Simulation summary

| Formula | Space group | Case | Theory | Remark | Result |
|---|---|---|---|---|---|
| NiO (nickel monoxide) | P42/mmc | - | DFT-PBEsol | - | DOS within ~0.4 eV of E_F 0.471 states/eV per atom |
| Mn5Si | P-62m | (10-10) surface, 3.7 Å film | PBEsol+DMFT | - | largest paramagnetic-state d-shell local moment at long times 3.319 μ_B; maximum instantaneous local moment of a d shell 3.517 μ_B |
| CoVO4 | C2/m | (001) surface, 17.8 Å film | PET-OMat-S (machine-learned potential) | - | surface formation energy 0.46 J/m² |
| CoNiP4W2 | P-3m1 | neutral Ni-on-Co antisite (Ni_{Co}), 32-atom cell | DFT-HSE06 | - | DOS within ~0.4 eV of E_F 0.223 states/eV per atom |
| Al3GaIn2N6 | Pm | neutral native N interstitial (N_{i}), 24-atom cell, from the pure elements | MACE-MPA-0 (machine-learned potential) | - | E_f 3.00 eV |
| Al3BaMn | Pm-3m | La substituting for Ba (La_{Ba}), 1 in 8 | mBEEF | doubtful: it includes the strain energy of another functional's geometry | substitutional energy -0.94 eV |
| Cd2Cl7Rb3 | I4/mmm | - | DFT (LDA) | doubtful | reciprocal of the direction-averaged inverse hole effective mass 1.764 m_e |
| LaS2Y | R-3m | neutral S vacancy defect (Vac_{S}), 28-atom cell, from the pure elements | DFT-r2SCAN | - | E_f 4.99 eV |
| Br4F2Rb2Ta | C2/m | (110)-oriented surface, 17.8 Å film | vdW-DF2 | doubtful: it includes the strain energy of another functional's geometry | surface formation energy 0.17 J/m² |
| Cu2GaTi3 | P4/mmm | (110)-oriented surface, 7.9 Å film | DFT-HSE06 | doubtful: it includes the strain energy of another functional's geometry | surface formation energy 1.84 J/m² |
| Al9CaSr4 | R-3m | - | DFT-r2SCAN | - | DOS within ~0.4 eV of E_F 0.409 states/eV per atom |
| Al4Nb2Y | I4/mmm | neutral Y-on-Al antisite (Y_{Al}), 28-atom cell, from the pure elements | OFR2 | doubtful: it includes the strain energy of another functional's geometry | E_f 2.31 eV |
| Ge6S3SeTe2 | Pm | - | HISS+SOC | - | calculated width of the largest electronic gap close to E_F 0.869 eV; calculated HOMO-LUMO gap 0.869 eV |
| Ag2O2Pd | C2/m | - | GW (G0W0 from r2SCAN) | - | calculated minimum vertical band gap 1.277 eV |
| Ca2AgAl7 | P-4m2 | - | DFT-PBEsol | - | DOS within ~0.4 eV of E_F 0.269 states/eV per atom |
| Pt3Yb | Pm-3m | - | PET-OMat-S (machine-learned potential) | - | G_H 70.51 GPa; E_VRH 186.5 GPa; stiffness matrix element C11 240.4 GPa; stiffness matrix element C12 142.6 GPa; stiffness matrix element C44 90.10 GPa; Poisson's ratio (Voigt–Reuss–Hill average) 0.323 |
| MgMoN2 | P63/mmc | Te substituting for Mg, 1 in 8 | SG4 | - | substitutional energy 8.62 eV |
| S8Sb4Si | F-43m | - | MN15-L | - | optical absorption threshold at 10 per micron 2.382 eV; reflectivity at 589 nm 33.01 %; n(589 nm) 3.691; 589 nm extinction coefficient 0.181; n(193 nm) 1.732; 193 nm extinction coefficient 1.994 |
| NbO (niobium(II) oxide) | Pm-3m | Rh substituting for Nb (Rh_{Nb}), 1 in 12 | DFT-HSE06 | - | substitutional energy 2.46 eV |
| GeNi3PdSi3 | Pm | neutral Ge vacancy defect (Vac_{Ge}), 32-atom cell, from the pure elements | DFT-HSE06 | doubtful: it includes the strain energy of another functional's geometry | E_f 1.36 eV |
| CoRh2SSe3 | R-3m | - | SevenNet-0 (machine-learned potential) | - | enthalpy of formation -0.37 eV atom⁻¹ |
| Ru2Si2Zr | - | (100)-oriented slab, about 8 Å thick (on the ordered crystal's own axes), with Co for the outermost Ru | DFT-r2SCAN | - | DOS within ~0.2 eV of E_F 0.592 states/eV per atom |
| B4VZr | P6/mmm | Y substituting for Zr (Y_{Zr}), 1 in 4 | optB88-vdW | - | DOS within ~0.4 eV of E_F 0.300 states/eV per atom |
| AlBaNbO5 | C2/c | - | DFT-r2SCAN | - | volume 14.1 Å3/atom |